Simulation summary

r2SCAN molecular dynamics gives one impact of a neutral 15 eV Ar atom on Si(100)-(2×1):H with one H per dimer Si atom (incident at 0° to the surface normal, trajectory 1.92 Å and 0.14 Å from two Si atoms at depths of 1.2 Å and 2.5 Å below the top respectively, 0 K slab, snapshot at peak projectile force) (remark: one trajectory, not a mean) an instantaneous force on the projectile of 11.4 eV/Å, a distance between the projectile and the nearest Si atom of 1.85 angstrom, a depth of the projectile relative to the highest host atom (positive below, negative above) of 0.81 angstrom and a kinetic energy of the projectile of 3.31 eV.
r2SCAN molecular dynamics gives one impact of a neutral 5 eV Cl atom on clean TiN(100) surface (normal incidence, impact line 1.08 Å from a top N atom and 1.12 Å from a Ti atom 0.2 Å below the top, slab at 0 K, at peak force on the projectile) (remark: one trajectory, not a mean) an instantaneous force on the projectile of 19.2 eV/Å, a distance between the projectile and the nearest Ti atom of 1.80 angstrom, a depth of the projectile relative to the highest host atom (positive below, negative above) of -1.29 angstrom and a kinetic energy of the projectile of 1.02 eV.
r2SCAN molecular dynamics gives one impact of a neutral 25 eV Ar atom on fluorinated monoclinic HfO2(-111) with 18.3 × 10¹⁴ F atoms/cm² (incident at 55° from the normal, on a line that passes 1.61 Å from F 1.2 Å above the top and 1.79 Å from F 0.3 Å above the top, slab at 0 K, at the moment of the greatest force on the projectile) (remark: one trajectory, not a mean) an instantaneous force on the projectile of 20.6 eV/Å, a distance between the projectile and the nearest F atom of 1.66 angstrom, a depth of the projectile relative to the highest host atom (positive below, negative above) of -1.28 angstrom and a kinetic energy of the projectile of 8.34 eV.